{"formula": "Pu2O2Te", "sg": "#139", "xc": "r²SCAN", "magnetisation [T]": 1.15, "spin polarisation at Fermi level [%]": 100}